First-principles data

compound  space group  functional  result
orthorhombic WRhIr2  Amm2  DFT (r2SCAN)  electrons per atom (filled shells, W 5d) 4.8; band centre from the Fermi level (filled shells, W 5d) -3.91 eV; electrons per atom (filled shells, Rh 4d) 8.2; band centre from the Fermi level (filled shells, Rh 4d) -3.65 eV; electrons per atom (filled shells, Ir 5d) 7.8; band centre from the Fermi level (filled shells, Ir 5d) -4.11 eV
Y6C2TeSe3  C2/m  DFT (r2SCAN)  electrons per atom (filled shells, Y 4d) 2.0; electrons per atom (filled shells, C 2p) 3.4; band centre from the Fermi level (filled shells, C 2p) -2.13 eV; electrons per atom (filled shells, Te 5s) 1.6; band centre from the Fermi level (filled shells, Te 5s) -12.68 eV; electrons per atom (filled shells, Te 5p) 4.5
orthorhombic BaMgPt  Pnma  DFT (r2SCAN)  electrons per atom (filled shells, Ba 5p) 6.0; band centre from the Fermi level (filled shells, Ba 5p) -13.82 eV; electrons per atom (filled shells, Pt 5d) 9.5; band centre from the Fermi level (filled shells, Pt 5d) -2.92 eV
tetragonal TaP  I41md  DFT (r2SCAN)  electrons per atom (filled shells, Ta 5d) 4.2; band centre from the Fermi level (filled shells, Ta 5d) -3.21 eV; electrons per atom (filled shells, P 3p) 3.6; band centre from the Fermi level (filled shells, P 3p) -4.41 eV
hexagonal Ho3Rh9Sn3Si2  P-62m  DFT (r2SCAN)  electrons per atom (filled shells, Ho 5d) 2.0; band centre from the Fermi level (filled shells, Ho 5d) -3.10 eV; electrons per atom (filled shells, Rh 4d) 8.4; band centre from the Fermi level (filled shells, Rh 4d) -2.88 eV; electrons per atom (filled shells, Sn 5s) 1.3; band centre from the Fermi level (filled shells, Sn 5s) -8.61 eV
tetragonal Ba4CaF10  I4/m  DFT (r2SCAN)  electrons per atom (filled shells, Ba 5p) 5.9; band centre from the valence band top (filled shells, Ba 5p) -8.13 eV; electrons per atom (filled shells, F 2p) 5.8; band centre from the valence band top (filled shells, F 2p) -0.74 eV
rhombohedral K4La3US8  R-3m  r2SCAN+rVV10  electrons per atom (filled shells, U 5f) 3.1; band centre from the valence band top (filled shells, U 5f) -0.40 eV; electrons per atom (filled shells, S 3p) 4.8; band centre from the valence band top (filled shells, S 3p) -3.47 eV
orthorhombic Ni2RhIr  Pmm2  DFT (r2SCAN)  electrons per atom (filled shells, Ni 3d) 8.8; band centre from the Fermi level (filled shells, Ni 3d) -2.10 eV; electrons per atom (filled shells, Rh 4d) 8.2; band centre from the Fermi level (filled shells, Rh 4d) -3.39 eV; electrons per atom (filled shells, Ir 5d) 7.9; band centre from the Fermi level (filled shells, Ir 5d) -3.82 eV
orthorhombic Zr3RhAl3  Cmcm  DFT (r2SCAN)  electrons per atom (filled shells, Zr 4d) 3.0; band centre from the Fermi level (filled shells, Zr 4d) -1.66 eV; electrons per atom (filled shells, Rh 4d) 8.4; band centre from the Fermi level (filled shells, Rh 4d) -3.07 eV; electrons per atom (filled shells, Al 3p) 2.3; band centre from the Fermi level (filled shells, Al 3p) -2.73 eV
monoclinic CaAc4Se7  Cm  r2SCAN+rVV10  electrons per atom (filled shells, Ac 6d) 1.8; electrons per atom (filled shells, Ac 5f) 0.5; band centre from the valence band top (filled shells, Ac 5f) -2.38 eV; electrons per atom (filled shells, Se 4p) 4.7; band centre from the valence band top (filled shells, Se 4p) -1.62 eV
tetragonal RbNaO  P4/nmm  DFT (r2SCAN)  electrons per atom (filled shells, Rb 4p) 5.9; band centre from the valence band top (filled shells, Rb 4p) -11.14 eV; electrons per atom (filled shells, O 2p) 5.4; band centre from the valence band top (filled shells, O 2p) -0.46 eV
ThCr2Si2-type SrPd2Sb2  -  DFT (r2SCAN)  electrons per atom (filled shells, Pd 4d) 9.4; band centre from the Fermi level (filled shells, Pd 4d) -3.22 eV; electrons per atom (filled shells, Sb 5s) 1.7; band centre from the Fermi level (filled shells, Sb 5s) -9.90 eV; electrons per atom (filled shells, Sb 5p) 3.7; band centre from the Fermi level (filled shells, Sb 5p) -3.46 eV